First-principles data

ZrPd<sub>2</sub>Cu (Pmmn) | PBEsol | Debye temperature (elastic): 337.1 K
TaGa<sub>2</sub>Al (I4/mmm) | PBEsol | Debye temperature (elastic): 425.0 K
Mg<sub>2</sub>Zn<sub>3</sub>Al<sub>2</sub> (C2/m) | PBEsol | Debye temperature (elastic): 314.4 K
Y<sub>3</sub>Ge<sub>2</sub>Si<sub>2</sub> (C2/m) | PBEsol | Debye temperature (elastic): 385.8 K